Simulation summary

K3V5O14 (space group P31m)
functional: DFT-r2SCAN
remark: signs depend on the cell's orientation
d11: 1.5 pC/N
d15: 43.1 pC/N
d31: -1.2 pC/N
d33: 18.6 pC/N

YCoTeO6 (space group P-31c), at 600 K
functional: r²SCAN+U
intragranular κ_lat along the a axis (grain size 100 nm): 5.6 W m⁻¹ K⁻¹
lattice thermal conductivity κL of an individual 100 nm crystallite along the b axis: 5.6 W m⁻¹ K⁻¹
intragranular κ_lat along the c axis (grain size 100 nm): 3.8 W m⁻¹ K⁻¹